Computed values

We ran DFT-r2SCAN on Y₂Pd₅Sn₂ in P4/mmm and found that its formation energy is -0.75 eV per atom.